amorphous InGaZnO4 (cooled at 270 K/ps), Zn atom (bonded to 4 O at 1.94 to 2.01 Å), defect-free, quenched sample 5 / LAK on r2SCAN geometries (remark: such values missed their lab check; a learned potential made the glass) / C_Q(⁶⁷Zn): 18.5 MHz